According to r2SCAN-L, a neutral Bi-on-Cr antisite in BiCrF6 in R-3 (32-atom cell) has a total magnetic moment per cell of 9 Bohr magnetons and a largest atomic spin magnetic moment of 2.769 Bohr magnetons. At the HSE06 level, the (100) surface of NbWMo3 in I4mm (11.1 Å film) shows a work function φ of 3.8 eV. According to HSE06, a neutral vacancy on the Na sublattice (V_{Na}) in a sheet of Hf1 I6 Na2 (simulation box of 36 atoms) has a calculated maximum gap around the Fermi energy of 2.955 eV, a calculated gap between the highest occupied and lowest unoccupied levels of 0.000 eV, a total magnetic moment per cell of 1 Bohr magnetons and a largest atomic spin magnetic moment of 0.088 Bohr magnetons. At the r²SCAN level, VNi3 in P63/mmc shows a ΔHf of -0.2 eV per atom. At the r²SCAN level, a Sn-for-vanadium substitution (Sn_{V}) in O5 Ta1 V1 in P4/nmm, #129 (sublattice concentration 1/4) shows a calculated maximum gap around the Fermi energy of 2.426 eV and a calculated gap between the highest occupied and lowest unoccupied levels of 0.000 eV. According to r2SCAN+SOC, As3 Ra1 in C2/m, #12 has a density of states within about 0.4 eV of the Fermi energy of 0.092 states/eV per atom. At the PBEsol level, a neutral Hf-on-Sr antisite (Hf_{Sr}) in Hf1 O3 Sr1 in R3̄c, #167 (simulation box of 40 atoms) shows a calculated maximum gap around the Fermi energy of 3.183 eV and a calculated gap between the highest occupied and lowest unoccupied levels of 0.938 eV. In the lab, undoped Hf1 O3 Sr1 (cubic perovskite, Pm-3m) shows a band gap of 6.1 eV. At the PBEsol level, the N2 O1 Ta1 Y1(100) surface in Pnma, #62 (8.5 Å thick layer) shows an ionisation energy of 5.3 eV. According to r²SCAN, Sb substituting for S (next to 5 Pb and 1 Sr) in SrPb3S4 in Cmmm (1 in 16) has a substitution energy of 2.7 eV. At the MACE-MPA-0 (machine-learned potential) level, a neutral vacancy on the Zn sublattice (V_{Zn}) in Ru2 W1 Zn1 in Fm3̄m, #225 (32-atom simulation cell, with respect to the elemental phases) shows an energy of formation of 1.7 eV. At the r2SCAN+D3(BJ) level, C2 In1 Zn1 Zr4 in P6̄m2, #187 shows a volume of 17 Å³/atom. According to r²SCAN, B1 Zr2 in R3̄m, #166 has a density of states within about 0.4 eV of the Fermi energy of 0.607 states/eV per atom. According to SOGGA, Cu13 Ni2 in P1̄, #2 has a density of states within about 0.4 eV of the Fermi energy of 0.433 states/eV per atom. At the HSE06 level, the Ga2 Si2 Sr1(112̄0) surface in P3̄m1, #164 (6.3 Å thick layer) shows a calculated electronic band gap of 0.0 eV. According to r²SCAN, a neutral Ge-on-As antisite (5-fold site) in La2Ir4GeAs3 in P-4m2 (30-atom cell) has a density of states within about 0.4 eV of the Fermi energy of 0.481 states/eV per atom. At the LDA level, a P-for-As substitution (P_{As}) (3-fold site) in As4 Se3 in R3̄m, #166 (sublattice concentration 1/28) (remark: doubtful: it includes the strain energy of another functional's geometry) shows a substitution energy of 0.2 eV. According to r2SCAN+rVV10, Na substituting for Mg (site 1 of 2) in beta-MgMoO4 in C2/m (1 in 8) has a total magnetic moment per cell of 1 Bohr magnetons and a largest atomic spin magnetic moment of 0.386 Bohr magnetons. According to HSE06, the (10-10) surface of Y2Fe3Al in P63/mmc (8.9 Å film) (remark: doubtful: it includes the strain energy of another functional's geometry) has a surface energy of 1.0 J m⁻². At the r2SCAN+rVV10 level, Al substituting for Zn (site 1 of 3) in Cd3HgZn3Te7 in R3m (1 in 9) (remark: doubtful: it includes the strain energy of another functional's geometry) shows a substitution energy of 1.0 eV. At the r²SCAN level, the N6 Sc1 Y2 Zr3(010) surface in C2/m, #12 (14.7 Å thick layer) shows a work function φ of 2.8 eV. At the HSE06 level, B3 C5 Ce1 U3 in Pmm2, #25 (remark: doubtful: it includes the strain energy of another functional's geometry) shows a ΔHf of -0.5 eV per atom. According to PBEsol, Al5 Ir1 Rh4 in P4/mmm, #123 (remark: without LO-TO splitting) has a maximum zone-center phonon frequency (no LO-TO splitting) of 419 cm^-1. At the r2SCAN+SOC level, a neutral vacancy on the Mg sublattice (V_{Mg}) (14-fold site) in Au1 Cu1 Mg4 Rh2 in R3̄m, #166 (32-atom simulation cell, with respect to the elemental phases) (remark: doubtful: it includes the strain energy of another functional's geometry) shows an energy of formation of 2.5 eV. At the PET-MAD-S 1.6 (machine-learned potential) level, C3 Hf1 Ta1 V1 in I4mm, #107 shows a volume of 11 Å³/atom. At the HSE06 level, a neutral Ti interstitial in TiNbC in R3m (24-atom cell) shows a density of states within about 0.4 eV of the Fermi energy of 0.436 states/eV per atom. According to PBEsol+DMFT, a neutral Ru vacancy in MgVRuCo in F-43m (32-atom cell) has a highest long-lived on-site d-electron moment in the paramagnetic (PM) phase of 0.202 Bohr magnetons and a highest instantaneous on-site magnetic moment of the d electrons of 1.923 Bohr magnetons. According to PET-MAD-S 1.6 (machine-learned potential), Bi substituting for Te (next to 4 Ge and 2 Sn) in Sn3Ge3Se4Te2 in Cm (1 in 6) has a substitution energy of 1.0 eV. According to DD-r2SCANH, Cl substituting for O (site 4 of 5) in Na2H4NiSe2O10 in P-1 (1 in 20) has a calculated gap between the highest occupied and lowest unoccupied levels of 3.654 eV, a total magnetic moment per cell of 5 Bohr magnetons and a largest atomic spin magnetic moment of 1.831 Bohr magnetons. According to r²SCAN, a neutral vacancy on the Ge sublattice (V_{Ge}) (next to 1 Ge, 3 Pd and 5 Zr) in Ge2 Pd1 Zr2 in C2/m, #12 (simulation box of 30 atoms) has a density of states within about 0.4 eV of the Fermi energy of 0.487 states/eV per atom. At the HSE06 level, a neutral Rh-on-Al antisite (Rh_{Al}) (next to 10 Al and 1 Ru) in Al12 Rh1 Ru1 in Amm2, #38 (simulation box of 28 atoms) shows a density of states within about 0.4 eV of the Fermi energy of 0.227 states/eV per atom. At the rVV10 level, a neutral Ta vacancy in Ta2CrS6 in C2/m (36-atom cell) (remark: doubtful: the average over energy may be far from the value at the Fermi level itself, and can even change the other way) shows a density of states within about 0.4 eV of the Fermi energy of 0.223 states/eV per atom and a spin polarization ratio near the Fermi energy of 42.20 %. According to LDA, the ilmenite-type CaSnO₃(101̄1) surface (18.2 Å thick layer) has an electron affinity χ of 3.2 eV.